Calculated properties

[B3LYP-D4/C-PCM] second intermediate (INT2) in Si-N bond cleavage by OH⁻(aq) in silicon nitride represented by the cluster SiF3-NHSiF3, 3 further explicit waters, etchant at 1 mol/L, associative path; at this point: adduct: interatomic distance r(Si-N) for the bond to the departing group = 1.803 Å
[B3LYP-D4/C-PCM] first transition structure in the reaction where the OH⁻ anion cleaves the Si–N bond of SiF3–NHSiH3 (a molecular model of silicon nitride) in water, 6 further explicit waters, etchant at 1 mol/L, associative path; at this point: Si-O forms and H transfer: interatomic distance r(Si-N) for the bond to the departing group = 1.671 Å, unsigned wavenumber of the imaginary mode = 42 1/cm, length of the partially formed Si-O bond = 2.987 Å, angle between the forming bond and the leaving-group bond = 72 deg
[ωB97X-D3(BJ)] gas-phase formation of SiCl(NH2)3 and HCl from SiCl2(NH2)2 and NH3 by protonolysis: length of the new silicon–nitrogen bond in the first reaction product = 1.71 Å, Mayer bond order (MBO) of the newly formed Si–N bond in the first product = 1.23, Hirshfeld charge q(Si) in the first product = 0.44 e, new H–Cl bond length in the second product = 1.28 Å, H-Cl Mayer BO (bond formed, product 2) = 0.99
[B3LYP-D4/C-PCM] TS1 of aqueous Si-N bond scission by acid hydrolysis with H3O⁺ in the SiN cluster model Si(NH2)2(OH)-NHSiH3, 6 further explicit waters, etchant at 1 mol/L, associative path; at this point: Si-O forms: interatomic distance r(Si-N) for the bond to the departing group = 1.710 Å, unsigned wavenumber of the imaginary mode = 105 1/cm, length of the partially formed Si-O bond = 2.369 Å, angle between the forming bond and the leaving-group bond = 84 deg